Relaxed structures from a DFT study of Na on Al's site at the threading screw (c-type) dislocation in AlN (P63mc)

They can include metastable forms and reference structures, such as a clean host or a free molecule. Learned potentials proposed many of the starting structures, and made any amorphous part.

The defect in the dipole's cell (Al335N336Na, net moment 2 μB), relaxed in r2SCAN:
672
Lattice="17.0646 -18.8737 2.4891 20.2065 18.8737 -2.4891 0 0 9.9566" pbc="T T T"
N 26.632 11.67 -1.409
N 17.379 11.672 -1.328
N 15.845 14.324 -1.316
N 20.458 11.691 -1.201
N 23.548 11.69 -1.227
N 18.91 14.403 -1.096
Al 14.231 9.892 -1.021
N 22.004 14.4 -1.04
Al 26.665 9.868 -0.865
Al 15.802 7.226 -0.824
Al 17.353 9.884 -0.763
Al 15.797 12.538 -0.822
N 20.449 17.103 -0.788
Al 25.115 7.185 -0.741
Al 20.452 9.886 -0.65
Al 23.557 9.883 -0.684
Al 25.111 12.568 -0.662
Al 17.345 4.505 -0.562
Al 18.901 7.19 -0.647
Al 22.008 7.188 -0.619
Al 18.897 12.583 -0.619
Al 22.003 12.58 -0.566
Al 20.453 4.496 -0.468
Al 23.572 4.491 -0.518
Al 17.336 15.271 -0.514
Al 20.448 15.274 -0.382
Al 22.015 1.807 -0.224
N 4.917 4.496 -0.096
N 31.181 1.857 -0.006
Al 1.792 0.882 0.1
Al 4.882 0.88 0.117
Al 35.949 0.88 0.141
N 7.987 4.604 0.127
Al 14.088 -0.887 0.161
N 9.301 2.08 0.162
N 32.828 4.516 0.215
Al 26.57 -0.925 0.305
Al 7.919 0.935 0.307
Al 32.754 0.921 0.263
N 9.597 7.211 0.408
Al 15.756 -3.567 0.481
Al 25.079 -3.593 0.528
Al 6.449 3.596 0.503
N 11.159 9.895 0.545
N 11.033 -4.506 0.599
Al 11.011 1.443 0.551
N 11.132 4.512 0.609
N 29.788 -4.501 0.672
Al 29.693 -1.497 0.738
N 29.709 4.504 0.686
Al 12.637 -3.539 0.809
Al 7.98 6.348 0.822
N 12.707 7.206 0.762
Al 26.599 -6.342 0.894
Al 31.31 3.528 0.902
Al 9.445 3.749 0.931
N 28.187 7.193 0.885
N 14.26 9.902 0.88
Al 28.073 -3.767 0.954
N 12.806 1.953 0.963
N 26.63 9.875 1.034
N 7.955 -4.521 1.079
N 31.504 -1.961 1.105
N 26.621 4.488 1.128
N 14.271 4.552 1.091
N 15.816 7.212 1.076
N 17.363 9.902 1.135
N 15.807 12.603 1.072
Al 11.13 -6.3 1.182
Al 11.112 6.316 1.174
N 25.082 7.188 1.155
N 23.54 9.895 1.216
N 25.09 12.592 1.239
Al 9.572 -8.998 1.325
Al 29.739 -6.295 1.272
N 9.455 -1.852 1.305
N 28.197 1.74 1.287
N 17.341 4.476 1.338
Al 29.782 6.282 1.286
N 18.901 7.184 1.253
N 21.994 7.185 1.282
Al 12.672 9.004 1.319
N 20.451 9.896 1.25
N 18.906 12.608 1.279
N 21.998 12.601 1.334
N 4.893 -4.484 1.362
N 20.442 4.476 1.433
N 23.542 4.478 1.384
N 17.349 15.312 1.377
Al 12.686 3.668 1.513
Al 28.222 8.979 1.473
Al 14.22 11.693 1.476
N 20.45 15.301 1.516
Al 8.003 -6.334 1.57
Al 9.538 -3.714 1.578
Al 31.33 -3.676 1.634
N 6.425 -1.785 1.566
N 34.401 -1.748 1.635
N 15.742 1.753 1.562
N 25.068 1.78 1.571
Al 28.209 3.619 1.584
Al 14.233 6.347 1.569
Al 26.663 6.297 1.642
Al 15.787 9.01 1.621
N 3.349 -1.776 1.686
N 18.874 1.774 1.66
N 21.985 1.775 1.677
Al 25.103 8.98 1.724
Al 26.649 11.644 1.677
Al 17.337 11.692 1.75
Al 15.761 14.393 1.737
Al 17.334 6.299 1.81
Al 18.893 8.99 1.801
Al 21.999 8.988 1.838
Al 6.453 -3.625 1.94
Al 15.767 3.61 1.903
Al 20.445 6.293 1.912
Al 23.553 6.293 1.864
Al 20.444 11.686 1.875
Al 23.551 11.68 1.851
Al 10.835 -0.883 1.952
N 17.302 -0.921 1.969
N 20.426 -0.916 1.974
N 23.536 -0.921 2.017
N 1.795 0.914 2.001
N 4.903 0.916 2.022
N 35.941 0.924 2.036
Al 25.109 3.611 1.966
Al 18.88 14.385 1.98
Al 21.997 14.376 2.037
Al 3.35 -3.606 2.091
N 14.093 -0.976 2.076
Al 14.105 0.954 2.145
Al 18.884 3.604 2.068
Al 21.996 3.602 2.089
N 18.871 -3.602 2.249
N 26.578 -0.933 2.168
N 10.895 0.838 2.244
N 7.952 0.905 2.169
N 32.729 0.97 2.181
N 18.866 -14.386 2.339
N 21.995 -3.598 2.269
Al 7.908 -0.922 2.258
Al 32.765 -0.948 2.251
Al 29.312 0.723 2.265
Al 17.311 0.916 2.316
Al 26.523 0.893 2.274
Al 20.436 17.067 2.282
N 15.738 -14.383 2.425
N 20.45 -6.276 2.411
N 15.742 -3.603 2.373
N 25.104 -3.613 2.432
Al 1.793 -0.914 2.388
Al 4.89 -0.92 2.361
Al 35.95 -0.912 2.38
Al 20.43 0.914 2.362
Al 23.529 0.916 2.36
N 6.493 3.587 2.407
N 17.312 -11.707 2.503
N 20.429 -11.701 2.471
N 18.875 -8.984 2.542
N 22.004 -8.965 2.529
N 17.297 -6.28 2.46
N 23.553 -6.294 2.534
N 29.606 -0.995 2.498
N 23.527 -11.65 2.616
N 15.748 -8.986 2.608
N 14.199 -11.672 2.695
N 25.108 -8.992 2.733
N 14.205 -6.34 2.681
N 12.648 -3.714 2.693
Al 15.762 -1.758 2.707
Al 18.875 -1.776 2.655
Al 21.984 -1.774 2.679
Al 3.348 1.773 2.689
N 8.052 6.289 2.722
N 26.652 -6.32 2.793
N 28.18 -3.691 2.812
Al 25.065 -1.78 2.815
Al 6.443 1.767 2.799
Al 34.376 1.757 2.784
N 9.581 3.598 2.811
N 31.278 3.681 2.807
Al 17.311 -15.296 2.881
Al 20.417 -15.296 2.868
N 12.634 -8.989 2.881
Al 20.438 -4.471 2.91
N 9.631 8.98 2.889
Al 14.204 -15.297 3.045
Al 18.875 -12.594 3.039
N 11.073 -11.674 2.997
Al 17.328 -4.473 2.961
Al 23.533 -4.478 2.999
Al 4.92 4.453 2.983
Al 15.773 -12.599 3.146
Al 21.968 -12.587 3.098
Al 20.453 -9.896 3.125
Al 21.976 -7.174 3.095
Al 18.884 -7.148 3.077
N 11.083 -6.303 3.082
Al 28.124 -1.846 3.107
Al 9.588 1.733 3.07
N 11.167 6.269 3.074
Al 17.313 -9.907 3.164
Al 23.513 -9.866 3.236
N 9.529 -8.987 3.222
Al 15.799 -7.207 3.188
N 29.781 -6.275 3.172
Al 14.258 -4.552 3.167
Al 12.825 -1.989 3.235
Al 7.994 4.487 3.246
N 29.73 6.304 3.187
N 12.719 8.977 3.219
Al 14.236 -9.885 3.334
Al 25.07 -7.195 3.28
Al 26.602 -4.516 3.295
Al 32.887 4.534 3.252
Al 12.672 -12.58 3.382
N 9.441 -3.76 3.438
Al 31.367 1.958 3.387
N 12.709 3.536 3.428
N 28.185 8.997 3.372
N 14.267 11.681 3.373
Al 26.632 -9.87 3.479
Al 12.687 -7.209 3.475
N 7.953 -6.336 3.468
N 31.297 -3.52 3.532
N 28.07 3.729 3.454
N 14.259 6.289 3.464
N 26.607 6.336 3.543
Al 9.572 7.192 3.48
N 15.814 8.986 3.518
Al 11.124 -9.896 3.626
Al 28.185 -7.182 3.586
N 11.04 -1.432 3.641
N 25.081 9.001 3.624
Al 11.134 9.895 3.627
N 17.369 11.686 3.645
N 26.642 11.684 3.577
N 15.834 14.39 3.62
Al 11.139 -4.53 3.681
Al 11.099 4.492 3.684
N 17.352 6.275 3.709
N 18.908 8.98 3.7
N 21.998 8.987 3.739
Al 9.57 -7.213 3.845
Al 29.699 -4.49 3.769
N 6.432 -3.589 3.846
N 15.799 3.57 3.798
Al 29.746 4.512 3.752
N 20.447 6.277 3.812
N 23.536 6.283 3.766
N 20.457 11.693 3.777
N 23.55 11.702 3.751
N 29.605 1.373 3.865
N 25.075 3.583 3.876
Al 12.669 7.2 3.85
N 18.911 14.399 3.882
N 22.012 14.404 3.938
N 3.342 -3.577 3.99
N 18.893 3.579 3.967
N 21.986 3.578 3.988
Al 28.216 7.205 3.954
Al 14.231 9.892 3.959
N 7.96 -0.916 4.127
N 14.18 0.86 4.075
N 26.548 0.875 4.123
Al 14.231 4.522 4.143
Al 26.662 9.881 4.115
Al 15.79 12.579 4.132
Al 7.965 -4.606 4.195
Al 9.385 -2.053 4.161
N 32.755 -0.868 4.167
N 17.33 0.885 4.211
Al 26.611 4.595 4.243
Al 15.786 7.205 4.152
Al 25.092 7.22 4.238
Al 17.343 9.889 4.21
N 20.47 17.103 4.183
Al 31.085 -1.761 4.332
N 1.797 -0.887 4.287
N 4.903 -0.891 4.262
N 35.944 -0.88 4.273
N 20.435 0.889 4.261
N 23.525 0.888 4.259
Al 12.681 1.888 4.341
Al 27.929 2.057 4.269
Al 18.89 7.192 4.328
Al 20.447 9.888 4.328
Al 23.551 9.897 4.295
Al 25.117 12.581 4.315
Al 4.897 -4.511 4.44
Al 17.328 4.502 4.415
Al 21.996 7.195 4.36
Al 18.897 12.582 4.358
Al 22.004 12.585 4.412
Al 20.44 4.5 4.51
Al 23.543 4.504 4.463
Al 17.344 15.266 4.463
N 15.831 -1.795 4.601
N 18.908 -1.794 4.553
N 22.03 -1.786 4.579
N 3.393 1.793 4.59
Al 15.754 1.813 4.592
Al 20.455 15.274 4.592
Al 6.448 -1.829 4.686
N 25.162 -1.802 4.718
Al 34.341 -1.8 4.655
N 6.56 1.783 4.703
Al 18.878 1.813 4.733
Al 25.072 1.814 4.707
N 34.442 1.816 4.681
N 17.31 -15.277 4.781
N 20.431 -15.281 4.768
N 20.483 -4.438 4.805
Al 3.349 -1.812 4.767
Al 21.985 1.812 4.761
N 14.177 -15.276 4.939
N 18.879 -12.593 4.94
N 20.683 -10.022 4.938
N 18.887 -6.912 4.888
N 23.585 -4.49 4.903
N 17.304 -4.446 4.853
N 4.955 4.467 4.888
N 15.727 -12.631 5.041
N 22.025 -12.635 4.993
N 17.091 -10.029 4.985
N 22.013 -7.182 4.998
N 13.022 -2.107 5.047
N 28.347 -1.851 4.967
N 23.617 -9.885 5.131
N 15.78 -7.22 5.09
N 14.264 -4.613 5.067
Al 17.373 -0.873 5.054
Al 20.46 -0.879 5.053
Al 23.577 -0.869 5.104
Al 1.821 0.88 5.078
Al 4.946 0.873 5.098
Al 35.99 0.881 5.107
N 9.873 1.725 5.065
N 8.081 4.479 5.136
Al 17.305 -17.099 5.185
N 14.148 -9.872 5.23
N 25.128 -7.197 5.178
N 26.699 -4.511 5.187
Al 14.352 -0.908 5.205
Al 26.769 -0.918 5.233
Al 8.147 0.888 5.219
N 31.552 2.076 5.221
N 32.907 4.616 5.15
N 12.639 -12.54 5.272
Al 18.898 -3.578 5.319
Al 32.944 0.925 5.291
Al 18.873 -14.401 5.413
N 12.639 -7.197 5.378
Al 15.786 -3.569 5.439
Al 22.02 -3.554 5.353
Al 11.373 -1.439 5.415
N 9.615 7.19 5.378
Al 15.758 -14.424 5.508
N 11.068 -9.883 5.527
Na 18.894 -8.97 5.548
N 28.244 -7.198 5.485
Al 17.344 -6.247 5.541
Al 20.443 -6.238 5.495
Al 25.113 -3.575 5.524
Al 6.488 3.566 5.502
N 11.165 9.885 5.526
Al 17.301 -11.72 5.584
Al 20.462 -11.708 5.552
Al 22.014 -8.998 5.619
Al 23.546 -6.276 5.613
N 11.118 -4.486 5.58
N 11.199 4.51 5.576
Al 23.526 -11.683 5.689
Al 15.766 -9.018 5.7
N 9.539 -7.186 5.746
N 29.813 -4.499 5.663
Al 29.823 1.502 5.718
N 29.73 4.507 5.652
N 12.712 7.197 5.748
Al 14.232 -11.674 5.757
Al 25.111 -8.982 5.818
Al 14.271 -6.348 5.776
Al 9.609 3.552 5.829
Al 8.024 6.286 5.788
Al 26.647 -6.287 5.866
Al 12.827 -3.754 5.866
Al 28.213 -3.522 5.877
Al 31.444 3.772 5.937
N 28.186 7.211 5.856
N 14.267 9.885 5.858
Al 12.656 -8.991 5.965
N 9.517 -1.87 6.049
N 14.289 4.517 6.027
N 15.821 7.2 6.048
N 26.64 9.9 6.014
N 15.848 12.544 6.033
Al 11.122 -11.678 6.082
Al 11.137 -6.298 6.147
N 7.996 -4.512 6.095
N 28.013 1.964 6.082
N 26.61 4.557 6.148
N 25.078 7.212 6.138
N 17.374 9.879 6.108
N 12.745 1.832 6.202
Al 11.118 6.302 6.161
N 18.907 7.179 6.229
N 20.456 9.892 6.229
N 23.543 9.904 6.195
N 25.101 12.606 6.214
Al 9.567 -8.988 6.3
Al 29.74 -6.278 6.263
N 4.912 -4.466 6.341
N 31.321 -1.733 6.272
N 17.351 4.479 6.317
Al 29.779 6.303 6.252
N 21.997 7.185 6.261
Al 12.678 8.996 6.299
N 18.919 12.596 6.26
N 22.006 12.603 6.312
N 20.449 4.473 6.412
N 23.545 4.475 6.363
Al 14.238 11.674 6.442
N 17.381 15.296 6.372
Al 9.591 -3.656 6.533
N 15.802 1.776 6.494
Al 12.704 3.696 6.51
Al 14.243 6.326 6.533
Al 28.226 8.995 6.451
N 20.469 15.301 6.491
Al 8.02 -6.327 6.56
Al 31.311 -3.614 6.566
N 34.452 -1.775 6.559
N 6.516 -1.746 6.587
N 18.892 1.773 6.636
N 25.117 1.752 6.604
Al 28.188 3.681 6.611
Al 26.658 6.342 6.644
Al 15.793 8.998 6.596
N 3.378 -1.77 6.668
N 22.003 1.77 6.663
Al 25.106 9 6.706
Al 17.362 11.657 6.728
Al 26.668 11.676 6.653
Al 15.843 14.284 6.737
Al 11.243 0.973 6.778
Al 17.341 6.299 6.79
Al 23.558 6.294 6.843
Al 18.902 8.98 6.779
Al 22.005 8.987 6.817
Al 23.56 11.687 6.829
Al 6.481 -3.604 6.922
Al 15.785 3.615 6.885
Al 25.117 3.607 6.947
Al 20.45 6.29 6.891
Al 20.456 11.681 6.855
N 17.33 -0.921 6.961
N 20.451 -0.919 6.955
N 23.581 -0.924 7
N 1.823 0.919 6.978
N 4.949 0.925 6.992
N 35.987 0.928 7.013
Al 18.893 3.602 7.046
Al 18.91 14.372 6.96
Al 22.012 14.376 7.015
N 17.332 -17.073 7.085
Al 3.362 -3.601 7.071
N 14.252 -0.923 7.073
N 11.328 -0.817 7.089
N 8.144 0.978 7.129
Al 22.004 3.599 7.071
N 18.883 -3.603 7.226
N 26.788 -0.973 7.152
Al 8.115 -0.921 7.222
Al 30.21 -0.712 7.25
Al 14.303 0.909 7.171
Al 26.749 0.948 7.222
N 32.939 0.937 7.155
N 18.886 -14.392 7.316
N 15.749 -3.595 7.348
N 22.013 -3.6 7.254
Al 4.934 -0.912 7.336
Al 32.997 -0.889 7.261
Al 17.342 0.917 7.303
Al 20.448 0.912 7.343
Al 23.567 0.913 7.346
Al 20.469 17.065 7.267
N 15.764 -14.384 7.409
N 20.448 -6.285 7.412
N 25.129 -3.613 7.419
Al 1.816 -0.911 7.365
Al 35.99 -0.911 7.353
N 6.498 3.61 7.395
N 17.317 -11.702 7.499
N 20.45 -11.708 7.469
N 22.013 -8.993 7.533
N 17.312 -6.28 7.46
N 23.563 -6.296 7.513
N 29.909 1.006 7.482
N 23.562 -11.696 7.59
N 15.751 -8.981 7.613
Al 18.891 -1.779 7.634
N 14.219 -11.643 7.662
N 25.123 -9.001 7.714
N 14.2 -6.29 7.678
N 12.658 -3.606 7.737
Al 15.781 -1.766 7.732
Al 22.008 -1.775 7.657
Al 3.371 1.779 7.665
Al 6.486 1.77 7.743
N 9.599 3.701 7.716
N 8.037 6.335 7.681
Al 20.438 -15.303 7.846
N 18.879 -8.995 7.79
N 26.669 -6.335 7.756
N 28.24 -3.678 7.781
Al 25.138 -1.765 7.752
Al 34.452 1.783 7.806
N 31.339 3.699 7.796
Al 17.332 -15.299 7.861
N 12.628 -8.967 7.866
Al 17.328 -4.465 7.923
Al 20.445 -4.468 7.878
Al 14.228 -15.284 8.008
Al 18.883 -12.601 8.008
N 11.086 -11.659 7.986
Al 18.885 -7.129 8.047
N 11.078 -6.255 8.049
Al 23.548 -4.477 7.98
Al 12.639 -1.749 7.998
Al 4.914 4.478 7.964
Al 15.776 -12.599 8.107
Al 21.991 -12.612 8.063
Al 17.284 -9.925 8.143
Al 20.483 -9.924 8.099
Al 21.988 -7.182 8.061
Al 31.395 1.853 8.093
N 11.16 6.308 8.062
Al 23.542 -9.894 8.193
N 9.531 -8.963 8.2
Al 15.79 -7.184 8.163
Al 25.081 -7.2 8.249
N 29.787 -6.3 8.163
Al 14.251 -4.485 8.192
Al 26.632 -4.533 8.225
Al 7.994 4.549 8.183
N 29.738 6.282 8.152
N 12.715 8.989 8.197
Al 14.226 -9.868 8.299
Al 9.458 1.984 8.311
Al 32.917 4.523 8.281
N 14.27 11.675 8.343
Al 12.711 -12.526 8.366
Al 12.679 -7.181 8.45
N 31.45 -3.724 8.434
N 9.54 -3.512 8.436
Al 28.153 -1.955 8.361
N 12.798 3.751 8.369
N 14.29 6.334 8.432
N 28.191 8.978 8.351
Al 26.64 -9.885 8.455
N 7.989 -6.273 8.455
N 28.221 3.528 8.508
N 26.647 6.277 8.538
Al 9.561 7.208 8.463
N 15.823 8.998 8.496
Al 11.121 -9.878 8.607
Al 28.189 -7.192 8.57
N 11.214 1.345 8.599
N 25.09 8.978 8.604
Al 11.122 9.89 8.604
Al 11.154 -4.487 8.669
Al 29.773 -4.508 8.729
Al 11.121 4.532 8.664
Al 29.818 4.497 8.749
N 17.362 6.28 8.691
N 23.548 6.27 8.741
N 18.915 8.975 8.68
N 22.002 8.98 8.717
Al 9.581 -7.19 8.835
N 6.45 -3.563 8.814
N 29.915 -1.368 8.845
N 15.811 3.582 8.791
N 25.105 3.566 8.837
N 20.456 6.273 8.791
Al 12.679 7.213 8.818
N 18.905 3.577 8.945
Al 28.233 7.185 8.945
N 3.356 -3.574 8.969
N 14.308 0.878 9.022
N 22.004 3.574 8.969
N 8.073 -0.86 9.127
N 32.974 -0.871 9.108
N 26.76 0.869 9.137
Al 12.884 2.035 9.09
Al 14.276 4.597 9.149
Al 8.018 -4.518 9.152
N 4.921 -0.879 9.23
N 17.348 0.889 9.202
N 20.451 0.887 9.241
N 23.575 0.882 9.238
Al 26.692 4.486 9.201
Al 31.59 -2.053 9.25
N 1.815 -0.884 9.263
N 35.998 -0.88 9.252
Al 28.427 1.766 9.302
Al 4.917 -4.501 9.418
Al 9.551 -1.905 9.42
N 18.855 -1.798 9.535
Al 6.487 -1.811 9.623
N 15.687 -1.789 9.633
N 21.982 -1.8 9.555
N 25.075 -1.82 9.647
N 3.347 1.802 9.563
N 6.43 1.814 9.636
Al 15.787 1.815 9.618
Al 25.175 1.803 9.624
N 20.44 -15.271 9.745
Al 3.367 -1.81 9.74
Al 34.448 -1.808 9.695
Al 18.895 1.811 9.716
N 34.363 1.804 9.707
N 17.324 -15.267 9.761
N 17.29 -4.475 9.827
N 20.427 -4.482 9.779
N 14.208 -15.258 9.913
N 18.877 -12.585 9.908
N 23.546 -4.502 9.88
N 12.384 -1.759 9.921
N 15.756 -12.576 10.008
N 21.998 -12.587 9.963
N 17.304 -9.892 10.043
N 20.444 -9.892 10.003
N 18.869 -7.172 9.956
N 21.992 -7.185 9.959
Al 17.298 -0.874 10.031
Al 20.423 -0.881 10.03
N 23.548 -9.887 10.09
N 15.746 -7.181 10.056
N 25.09 -7.227 10.148
N 26.611 -4.613 10.121
N 14.157 -4.484 10.078
Al 23.527 -0.879 10.07
Al 17.33 -17.093 10.168
N 14.194 -9.872 10.196
N 27.966 -2.073 10.194
N 12.662 -12.546 10.266
N 12.626 -7.188 10.346
Al 18.87 -3.573 10.306
Al 21.98 -3.573 10.329
Al 18.879 -14.395 10.395
N 26.67 -9.886 10.354
Al 15.777 -14.391 10.481
Al 20.427 -11.701 10.545
N 11.083 -9.885 10.503
N 28.225 -7.204 10.471
Al 17.315 -6.265 10.536
Al 20.439 -6.266 10.485
Al 17.329 -11.702 10.575
Al 18.878 -8.982 10.587
Al 21.985 -8.969 10.605
Al 23.526 -6.283 10.59
Al 23.512 -11.669 10.672
Al 15.773 -8.975 10.686
N 9.533 -7.197 10.731
Al 14.223 -6.286 10.749
Al 14.243 -11.669 10.755
Al 25.069 -8.998 10.792
Al 12.676 -8.987 10.941
Al 11.127 -11.684 11.056
N 17.297 -17.071 12.068
